Calculated properties

Within PET-OMat-S (machine-learned potential), ordered Cd0.25Mg0.75Te (Cm) (remark: without LO-TO splitting) is found to have a highest phonon wavenumber at q = 0 (without LO–TO splitting) of 267 cm-1.
ordered Hf0.5Ti0.5SiN2O (P1) was studied in SevenNet-l3i5+D3(BJ) (machine-learned potential) (remark: without LO-TO splitting), where its highest phonon wavenumber at q = 0 (without LO–TO splitting) equals 956 cm-1.
Within PET-OMat-S (machine-learned potential), DyFePt4 (P-6m2) (remark: without LO-TO splitting) is found to have a highest phonon wavenumber at q = 0 (without LO–TO splitting) of 229 cm-1.
Y2O2Se (P-3m1) was studied in PBEsol (remark: without LO-TO splitting), where its highest phonon wavenumber at q = 0 (without LO–TO splitting) equals 455 cm-1.
Within PET-OMat-S (machine-learned potential), AlInNSb (P3m1) (+2% strain applied along the [0001] axis) (remark: without LO-TO splitting) is found to have a highest phonon wavenumber at q = 0 (without LO–TO splitting) of 627 cm-1.
Within PET-OMat-S (machine-learned potential), Al2RhIr (P4/mmm) (remark: without LO-TO splitting) is found to have a highest phonon wavenumber at q = 0 (without LO–TO splitting) of 329 cm-1.
Fe2Mn (P-3m1) was studied in MACE-MPA-0 (machine-learned potential) (remark: without LO-TO splitting), where its highest phonon wavenumber at q = 0 (without LO–TO splitting) equals 228 cm-1.
In3AsSb2 (Imm2) (+0.75% strain applied along the [100] axis) was studied in PBEsol (remark: without LO-TO splitting), where its highest phonon wavenumber at q = 0 (without LO–TO splitting) equals 205 cm-1.
Within PBE, ScY (P-6m2) ((0001) plane strained biaxially by -1.2%) (remark: without LO-TO splitting) is found to have a highest phonon wavenumber at q = 0 (without LO–TO splitting) of 182 cm-1.
Within MACE-MPA-0 (machine-learned potential), Sn2Ag3Co3 (R3m) (remark: without LO-TO splitting) is found to have a highest phonon wavenumber at q = 0 (without LO–TO splitting) of 216 cm-1.
PdCo3Fe4 (Cmmm) was studied in EAM (force field) (remark: without LO-TO splitting), where its highest phonon wavenumber at q = 0 (without LO–TO splitting) equals 295 cm-1.
Within PBE, HfSnO4 (Cmmm) (+0.5% uniaxial strain along [001]) (remark: without LO-TO splitting) is found to have a highest phonon wavenumber at q = 0 (without LO–TO splitting) of 737 cm-1.